transition-state theory on r2SCAN+rVV10 predicts that the reaction Hf(MeCp)2Me(OMe) → Hf(MeCp)2(OMe)* + Me* (Hf(MeCp)2Me(OMe) = methoxo(methyl)bis(methylcyclopentadienyl)hafnium) on bare noncrystalline HfO₂ (in-plane cell area 1.19 nm², pressure of the gas 10 Pa) (remark: this method missed its lab check on sticking probabilities; crowded by its periodic images; no saddle was found; one patch of a glass that a learned potential made; the adsorbed molecule has a nearly broken bond) has a log10 of the forward rate per site in s⁻¹, ignoring the reverse reaction (250 °C) of 4.1.
optB88-vdW//r2SCAN+rVV10 gives the reaction HfCl4 → HfCl3* + Cl* at a full inhibitor layer of diethyl disulfide (bound by Et2S2 → 2 C2H5S*; 2.7 per nm²) on bare (111) face of copper (in-plane cell area 1.48 nm²) (remark: not checked against measurements; the inhibitors move aside, over an unknown barrier) a reaction energy (from the separated reactants to the adsorbed products) of -0.34 eV.
transition-state theory on optB88-vdW//r2SCAN+rVV10 predicts that tricarbonyl(trimethylenemethane)ruthenium adsorbed on a full inhibitor layer of (dimethylamino)dimethyl(3,3,3-trifluoropropyl)silane (bound by SiMe2(C2H4CF3)(NMe2) + H* → SiC5H10F3* + C2H7N; 2.1 per nm²), less one molecule per cell, on non-crystalline SiO₂ with 4.1 surface OH groups per square nanometer (in-plane cell area 1.45 nm², pressure of the gas 10 Pa) (remark: not checked against measurements; one patch of a glass that a learned potential made; the slab has a lower form; with estimated vibrations) has a log10 of the equilibrium fractional coverage by the intact molecule, ignoring reactions (250 °C) of -5.5.
optB88-vdW//r2SCAN+rVV10 gives the reaction [C4H9S]* + MoCl5 → Cl* + [C4H9S]MoCl4* at a full inhibitor layer of butanethiol (bound by BuSH → C4H9S* + ½ H2; 5.3 per nm²), less one molecule per cell, on tungsten (110) surface with an ordered (2×1) oxygen adlayer in three-fold hollows at half-monolayer coverage (in-plane cell area 1.70 nm²) (remark: not checked against measurements; the reference layer relaxed to a lower form; the top may be a constrained point on the way into the layer) a transition-state energy (relative to the separated reactants) of -1.06 eV.
transition-state theory on optB88-vdW//r2SCAN+rVV10 predicts that the reaction O-H* + AlMe2(OiPr) → O-AlMe(OiPr)* + CH4 (AlMe2(OiPr) = isopropoxodimethylaluminium) at a full inhibitor layer of (dimethylamino)trimethylsilane (bound by SiMe3(NMe2) + H* → SiC3H9* + C2H7N; 2.7 per nm²) on non-crystalline Al₂O₃ with 7.2 surface OH groups per square nanometer (in-plane cell area 1.11 nm², pressure of the gas 10 Pa) (remark: not checked against measurements; one patch of a glass that a learned potential made; the slab has a lower form; with estimated vibrations) has a log10 of the rate constant of the reaction from the adsorbed state in s⁻¹ (250 °C) of -0.2.
transition-state theory on rev-vdW-DF2//r2SCAN+rVV10 gives the reaction MoO2Cl2 → MoO2Cl* + Cl* at a full inhibitor layer of benzaldehyde (bound by benzaldehyde → benzaldehyde*; 2.2 per nm²) on pristine TiN(100) (in-plane cell area 1.78 nm², pressure of the gas 10 Pa) (remark: not checked against measurements; from a constrained structure, not a true saddle; its electronic state is in doubt; other bonds change too; the inhibitors move aside, over an unknown barrier; with estimated vibrations) a log10 of the net rate per site in s⁻¹, ignoring competing reactions (250 °C) of 4.2, a log10 of the net rate per site in s⁻¹, ignoring competing reactions (400 °C) of 4.2 and a log10 of the net rate per site in s⁻¹, ignoring competing reactions (550 °C) of 4.1.
transition-state theory on rev-vdW-DF2//r2SCAN+rVV10 predicts that the reaction Ru(EtCp)2 → C14H17Ru* + H* (by C-H scission; Ru(EtCp)2 = bis(ethylcyclopentadienyl)ruthenium) at a full inhibitor layer of imidazole (bound by imidazole → C3H3N2* + ½ H2; 4.4 per nm²) on bare (0001) face of ruthenium (in-plane cell area 1.57 nm², pressure of the gas 10 Pa) (remark: not checked against measurements; the inhibitors move aside, over an unknown barrier; the top may be a constrained point on the way into the layer; with estimated vibrations) has a Arrhenius activation energy of the reaction from the adsorbed state (250 °C) of 1.71 eV, a log10 of the rate constant of the reaction from the adsorbed state in s⁻¹ (250 °C) of -3.6, a log10 of the reverse rate constant in s⁻¹ (250 °C) of 9.2 and a log10 of the reaction probability per collision (250 °C) of -17.3.
optB88-vdW//r2SCAN+rVV10 gives the reaction Co(C5H5)* + H2 → CoH(C5H5)* + H* (with that H on an atom that held the fragment) on amorphous Si3N4 with 4.3 NH2 and 4.3 NH per nm², carrying the product of N-H* + CoCp2 → N-Co(C5H5)* + CpH (in-plane cell area 1.16 nm²) (remark: not checked against measurements; its edge-sharing tetrahedra may be unusually reactive; one patch of a glass that a learned potential made; the precursor's own reaction is doubtful; the reference surface relaxed to a lower form; the slab has a lower form) a transition-state energy (relative to the separated reactants) of 0.54 eV and a reaction energy (from the separated reactants to the adsorbed products, with the surface annealed) of -0.48 eV.
transition-state theory on rev-vdW-DF2//r2SCAN+rVV10 gives MoO2Cl2 adsorbed on a full inhibitor layer of acetylacetone (enol) (bound by Hacac + OH* → C5H7O2* + H2O; 2.8 per nm²) on model of the native oxide film on cobalt, wurtzite CoO(0001) with bridging OH at a surface density of 5.7 nm⁻² (in-plane cell area 1.40 nm², pressure of the gas 10 Pa) (remark: not checked against measurements; this method nearly closes the oxide's gap; with estimated vibrations) a log10 of the equilibrium fractional coverage by the intact molecule, ignoring reactions (400 °C) of 0.0.